DFT results

[r²SCAN] P-for-Si substitution at an undercoordinated Si site (three Si–N back bonds, one dangling bond) near the interface in SiO2-capped Si3N4, 6.8 Å from interface 1 on the amorphous Si3N4 side (remark: one site in one model; shallow levels aren't counted): stable charge with the Fermi level at the VBM of amorphous Si3N4 = 2 e, stable charge with the Fermi level at the CBM of amorphous Si3N4 = -2 e